At the r2SCAN+rVV10 level, K2SrCeSe4 (#10) shows a volume of 31.0 Å³ per atom.